Calculated properties

Formula & Space group & Case & Method & Remark & Result \\
\hline
HfZrN$_{2}$ & Pmmn, No. 59 & - & PBE & doubtful: it includes the strain energy of another functional's geometry & formation energy -1.76 eV per atom \\
GeSi2O6 & C2 & - & PBE & - & calculated band gap 4.42 eV \\
Hg$_{3}$S$_{2}$Te & P3m1, No. 156 & Mn atom occupying a Hg lattice site (MnHg) (next to 3 S and 1 Te), substitution level 1/12 & PET-OMat-S+D3(BJ) (machine-learned potential) & - & substitution energy -0.63 eV \\
indium(II) telluride & C2/m, No. 12 & (010) surface, slab thickness = 8.9 Å & PBEsol & - & electron affinity 4.47 eV \\